Calculated properties

According to revPBE, ordered Sn0.75Ge0.25O2 (space group I-42m, tetragonal) has a calculated band gap of 0.25 eV.